Calculations on tetragonal ordered Sr₀.₅Ca₀.₅TiO₃ [P4mm] with DFT (PBEsol) (remark: doubtful) yield a shortest distance from Sr to its first shell of neighbours of 2.630 Å and a longest distance from Sr to its first shell of neighbours of 2.929 Å.
Calculations on monoclinic SrZrNi₄P₄ [C2/m] with DFT (PBEsol) yield a shortest distance from Sr to its first shell of neighbours of 2.969 Å and a longest distance from Sr to its first shell of neighbours of 3.055 Å.